Task: estimate the SevenNet-0 (machine-learned potential) result for VAs<sub>4</sub> in C2/c, No. 15.
Answer: elastic Debye temperature 230.9 K